Formula	Symmetry	Theory	E_vac − E_F [eV]
GaZr4N3(10-12) slab	P63/mmc	GGA-PBEsol	3.09